Computed values

Crystal & System & Functional & Remark & Change in adsorption energy from the clean surface (positive if weaker) [eV] \\
\hline
CH2 adsorbed on Ru(0001) precovered with 2.5 acac per nm² & 1.59 nm² cell, acac: acetylacetonate & rev-vdW-DF2 & this method missed its lab check on clean surfaces; the clean surface's cell may differ in width & 0.21 \\